DFT results

unimolecular rate theory on ωB97M(2)//PBE0-D3(BJ) gives gaseous Ni(EtCp)2 (10 Pa in 100 Pa of N2) (remark: the same calculation in ωB97M-V missed its lab check on main-group rates) a log10 of an upper bound on the total one-step unimolecular decomposition rate in s⁻¹ (100 °C) of -19.1, a log10 of an upper bound on the total one-step unimolecular decomposition rate in s⁻¹ (200 °C) of -11.2, a log10 of an upper bound on the total one-step unimolecular decomposition rate in s⁻¹ (300 °C) of -6.0, a log10 of an upper bound on the total one-step unimolecular decomposition rate in s⁻¹ (400 °C) of -2.4 and a temperature at which an upper bound on the total one-step unimolecular decomposition rate reaches 0.01 s⁻¹ of 415 °C.
unimolecular rate theory on ωB97M(2)//PBE0-D3(BJ) predicts that gaseous NbF4 (10 Pa in 100 Pa of N2) (remark: the same calculation in ωB97M-V missed its lab check on main-group rates; a ground state's spin is unsure) has a log10 of an upper bound on the total one-step unimolecular decomposition rate in s⁻¹ (100 °C) of -59.7, a log10 of an upper bound on the total one-step unimolecular decomposition rate in s⁻¹ (200 °C) of -43.5, a log10 of an upper bound on the total one-step unimolecular decomposition rate in s⁻¹ (300 °C) of -33.1 and a log10 of an upper bound on the total one-step unimolecular decomposition rate in s⁻¹ (400 °C) of -25.9.